Simulation summary

According to PET-MAD-S 1.6 (machine-learned potential), NbSn2 (Fddd) has a Hill-averaged shear modulus G<sub>H</sub> of 48.88 GPa, a VRH-averaged elastic modulus E of 124.3 GPa, a Poisson's ratio (Hill) of 0.272, a longitudinal wave speed c<sub>L</sub> in a polycrystal of 4.376 km s⁻¹, a transverse wave speed c<sub>T</sub> in a polycrystalline solid of 2.449 km s⁻¹ and an elastic Debye temperature θ<sub>D</sub> of 287.8 K.
At the TM level, Sr on the Ti site in δ′-Ti<sub>2</sub>N (No. 141) (site fraction 1/20) (remark: doubtful: it includes the strain energy of another functional's geometry) shows an energy of substitution of 4.3 eV.
At the optPBE-vdW level, the Nb<sub>2</sub>MoCo (110) surface (No. 225) (4.4 Å slab) shows a net magnetic moment μ of 0.1 μ_B/atom.
According to r2SCAN+rVV10, Pb on the In site (site 1 of 4) in In<sub>4</sub>Se<sub>3</sub>S (No. 160) (site fraction 1/16) (remark: doubtful: it includes the strain energy of another functional's geometry) has an energy of substitution of 1.5 eV.
According to HSE06 hybrid DFT, Hf<sub>2</sub>TaNbC<sub>4</sub> (No. 139) has a mean density of states in a window of roughly ±0.4 eV centred on E<sub>F</sub> of 0.223 states/eV per atom.
At the AM05 level, a neutral Co-on-vanadium antisite in CaCo<sub>3</sub>V<sub>4</sub>O<sub>12</sub> (No. 204) (supercell of 40 atoms) shows a mean density of states in a window of roughly ±0.4 eV centred on E<sub>F</sub> of 0.902 states/eV per atom, a spin polarisation in the vicinity of the Fermi level of -42.72 %, a net μ<sub>spin</sub> per cell of 14.96 μB and a maximum spin magnetic moment on a single atom of 1.723 μB.
At the HISS level, the CaY<sub>3</sub> (11-20) surface (No. 187) (7.2 Å slab) (remark: doubtful: it includes the strain energy of another functional's geometry) shows a surface energy γ of 0.9 J m⁻².
According to DFT (PBEsol), the La<sub>2</sub>PdCu (010) surface (No. 38) (5.9 Å slab) has a mean density of states in a window of roughly ±0.2 eV centred on E<sub>F</sub> of 1.071 states/eV per atom.
According to r2SCAN+D3(BJ), a 2D sheet of HfTa<sub>2</sub>TiSe<sub>8</sub> (No. 8) (1-layer-thick film) has a formation energy from the elements of -1.1 eV per atom.
At the HSE06 hybrid DFT level, the (100) surface of TaNb2Ru5 (Pbam) (10.8 Å film) shows a calculated band-gap energy of 0.0 eV.
According to HSEsol, Sc on the La site in LaZnSbS (No. 166) (site fraction 1/8) has a calculated largest spacing between adjacent energy levels near the Fermi level of 0.374 eV and a calculated occupied-unoccupied gap of 0.374 eV.
Measurements on Nb2Se3 (Mo2S3 type, P21/m) find a density of 7.012 g/cm³ (X-ray density, X-ray diffraction). According to r2SCAN+D3(BJ), Nb<sub>2</sub>Se<sub>3</sub> (No. 156) has a unit-cell parameter a of 3.430 angstrom, a c lattice constant of 9.858 angstrom, a ρ<sub>calc</sub> of 6.987 g cm⁻³, a nearest-neighbor distance averaged over all atoms of 2.590 angstrom and an average layer-to-layer distance of 9.858 angstrom.